First-principles data

- gas-phase dissociation SiCl3(NEt2) → SiCl3 + NEt2: PBE0-D3(BJ)//ωB97X-D3(BJ) (remark: not checked against measurements) D_0 3.94 eV
- gas-phase dissociation MeCH=NH → HCNH + CH3, parent molecule: ethanimine: ωB97M-V//ωB97X-D3(BJ) (remark: not checked against measurements) D_0 3.84 eV
- the gas-phase dissociation IrMeF → IrF + CH3: B2GP-PLYP-D3(BJ)//ωB97X-D3(BJ) (remark: not checked against measurements; includes a large, rough spin-orbit shift; a ground state's spin is unsure) D_0 2.86 eV
- gas-phase dissociation RuCpH(CO)2 → RuCp(CO)2 + H: PBE0-D3(BJ)//ωB97X-D3(BJ) (remark: not checked against measurements) D_0 3.06 eV
- gas-phase dissociation MoF5(NHMe) → MoF5 + NHMe: B2GP-PLYP-D3(BJ)//ωB97X-D3(BJ) (remark: not checked against measurements) D_0 2.42 eV
- dissociation of RhHCl2 into RhHCl and Cl in the gas phase: CCSD(T)//ωB97X-D3(BJ) (remark: not checked against measurements; a ground state's spin is unsure) D_0 2.96 eV
- the gas-phase dissociation InMe2(acac) → InMe2 + acac, acac: acetylacetonato: PBE0-D3(BJ)//ωB97X-D3(BJ) (remark: not checked against measurements) D_0 3.98 eV
- gas-phase dissociation AlF3(thf) → AlF2(thf) + F, thf: tetrahydrofuran: r2SCAN-D4//ωB97X-D3(BJ) (remark: not checked against measurements) D_0 7.03 eV